Mg2Al2Se5 (P-3m1)
functional: HSE06+SOC
undoped electrical conductivity over relaxation time at 900 K: 1.9e-05 ×10¹⁸ per Ω m s